Computed values

According to MACE-MPA-0 (machine-learned potential), BaTi2HfO6 [R32, No. 155] (at 6 GPa) has a volume of 11.9 Å³/atom.